According to HSE06, Sc4MoWN8 (F222) has an excess enthalpy over a mechanical mixture of Fddd Sc2WN4 and Fddd Sc2MoN4 of 0.160 meV atom⁻¹.